## niobium iridium silicide (NbIrSi2) (space group Pmc21)
DFT (PBEsol) results
cell volume per atom: 14 Å³/atom

## zinc-blende GaAs (space group F-43m), +2.4% uniaxial strain along [111]
N12-SX results
calculated energy band gap: 1.2 eV
experiment: unstrained GaAs (zincblende, F-43m): band gap = 1.42 eV (298 K)

## Ca2SnGeSe4 (space group P2/m)
TPSS results
calculated energy band gap: 1.0 eV

## Rb2TiBr2Cl4 (space group I4/mmm)
DFT (LDA) results
remark: doubtful
reciprocal of the direction-averaged inverse hole effective mass: 1.302 m₀

## Cs2SCl6 (space group Fm-3m)
vdW-DF-C09 results
formation energy: -1.6 eV atom⁻¹

## RaAlO6I (space group P312)
DFT (r2SCAN) results
remark: doubtful
reciprocal of the direction-averaged inverse hole effective mass: 2.467 m₀

## B4PBiSb2 (space group R3m)
hybrid DFT (HSE06) results
calculated energy band gap: 0.8 eV

## lead germanide (PbGe) (space group Pmm2)
TASK results
density of states N(E) averaged over approximately EF ± 0.2 eV: 0.142 states/eV per atom

## HfPd (space group P4/nmm)
DFT (r2SCAN) results
cell volume per atom: 18 Å³/atom

## Ir-Rh compound Ir3Rh (space group Pm-3m)
DFT (PBEsol) results
lowest zone-centre optic mode frequency (negative when imaginary): 140.5 cm⁻¹

## Nb-V compound NbV2 (space group Fd-3m)
SevenNet-0 (machine-learned potential) results
longitudinal acoustic velocity (polycrystalline average): 5.946 km/s
S-wave velocity of the polycrystalline material: 2.459 km/s
Debye temperature derived from elastic moduli: 334.9 K

## In2SbAs (space group P-4m2)
DFT (r2SCAN) results
cell volume per atom: 32 Å³/atom

## Al8P7As (space group P3m1)
DFT (PBEsol) results
electron effective mass m*: 0.33 m₀

## Mg6SeTe5 (space group R3), +3% biaxial strain in the (10-10) plane, other dimensions held
DFT (r2SCAN) results
strain energy per atom: 15.23 meV atom⁻¹
average in-plane stress (tensile positive): 2.372 GPa

## ZrAgSn (space group F-43m)
PET-OMat-S (machine-learned potential) results
longitudinal acoustic velocity (polycrystalline average): 4.192 km/s
S-wave velocity of the polycrystalline material: 2.038 km/s
Debye temperature derived from elastic moduli: 239.5 K

## GaAl3N2P2 (space group Cmm2)
MACE-MPA-0 (machine-learned potential) results
cell volume per atom: 15 Å³/atom

## Cs2CdGeS4 (space group I-4)
DFT (PBEsol) results
Debye temperature derived from elastic moduli: 172.2 K

## TaV3Ge2C2 (space group P3m1)
DFT (PBEsol) results
bulk elastic modulus: 204 GPa

## Cu-Pt-Ni-Al compound CuPtNiAl3 (space group P4mm)
DFT (PBEsol) results
density of states N(E) averaged over approximately EF ± 0.2 eV: 0.295 states/eV per atom
isotropic shear modulus μ (Hill approximation): 52.19 GPa
VRH-averaged elastic modulus E: 141.6 GPa
C11: 181.6 GPa
C12: 152.8 GPa
C13: 151.8 GPa

## Ca4BiSe2I (space group I4/mmm), on the lattice of Ca4BiTe2I
TPSSh results
calculated lowest direct bandgap: 1.946 eV

## Ag2GaBSe4 (space group I-4)
DFT (r2SCAN) results
formation energy: -0.3 eV atom⁻¹

## La2AsSe (space group P4/mmm)
DFT (r2SCAN) results
a-axis lattice constant: 4.351 Å
cell length c: 6.137 Å
mass density: 6.170 g/cm3
⟨dNN⟩: 3.069 Å

## Ge2Sn4Se5Te (space group P3m1), -1% biaxial strain in the (11-20) plane
DFT (r2SCAN) results
strain energy per atom: 1.153 meV atom⁻¹
average in-plane stress (tensile positive): -0.691 GPa

## KInCl3 (space group R3), -1% biaxial strain in the (0001) plane
AK13 results
orientationally averaged electronic relative permittivity εr,∞: 2.735
mean long-wavelength refractive index: 1.654